Zn2In2O5 [R3m] by GGA-PBEsol (remark: without LO-TO splitting) -> highest-frequency Γ mode without LO–TO splitting 679 cm-1